Compound & Case & Method & Remark & Os 6s share of the orbital emptied by vertical ionization [%] & Os 5d share of the orbital emptied by vertical ionization [%] & O 2p share of the orbital emptied by vertical ionization [%] & Root-mean-square radius of the orbital emptied by vertical ionization [Å] \\
\hline
gaseous OsO & name: osmium monoxide & ωB97M-V//ωB97X-D3(BJ) & a ground state's spin is unsure; spin-contaminated; lacks the spin-orbit correction & 66 & 26 & 5 & 1.6 \\